DFT results

ZnBeGe$_2$As$_4$ in I-4, tetragonal by DFT-r2SCAN -> magnetic moment per atom 0.0 μ_B/atom
SnMgP$_2$ in I-42d, tetragonal by DFT-r2SCAN -> volumetric mass density 3.40 g/cm³, formation energy ΔE$_{cp}$ relative to the most competing phases -10 meV/atom, cohesive energy (E$_{coh}$) 3.35 eV/atom